Simulation summary

## AcFeSbO₆ [P3̄1c]
r²SCAN+U results
effective density of valence states at 300 K: 6.6e+19 per cm³
distance to the next valence band of its spin: 0.11 eV
distance to the valence top of the other spin: 0.94 eV

## CoCrS₃ [P2₁/m]
r²SCAN results
effective density of valence states at 300 K: 4.7e+19 per cm³
distance to the next valence band of its spin: 0.15 eV
distance to the valence top of the other spin: 0.31 eV

## CuAuF₆ [P2₁/c]
r²SCAN results
effective density of valence states at 300 K: 3.6e+19 per cm³
distance to the next valence band of its spin: 0.00 eV
distance to the valence top of the other spin: 1.17 eV

## Cs₂CeHoSe₄ [P3̄m1]
r²SCAN+rVV10 results
effective density of valence states at 300 K: 1.1e+21 per cm³
distance to the next valence band of its spin: 1.59 eV
distance to the valence top of the other spin: 1.53 eV

## C₄H₁₈Cl₄MnN₈O₄ [P2₁/c]
r²SCAN+rVV10 results
effective density of valence states at 300 K: 6.4e+20 per cm³
distance to the next valence band of its spin: 0.00 eV
distance to the valence top of the other spin: 1.73 eV

## VSi2O6 [C2/c]
r²SCAN+U results
effective density of valence states at 300 K: 7.3e+20 per cm³
distance to the next valence band of its spin: 0.00 eV
distance to the valence top of the other spin: 1.57 eV

## Ca2ScCrO6 [P21/c]
r²SCAN+U results
effective density of valence states at 300 K: 9.5e+19 per cm³
distance to the next valence band of its spin: 0.19 eV
distance to the valence top of the other spin: 0.68 eV

## CdUBr₆ [C2/m]
r²SCAN+rVV10 results
effective density of valence states at 300 K: 3.1e+20 per cm³
distance to the next valence band of its spin: 0.03 eV
distance to the valence top of the other spin: 1.26 eV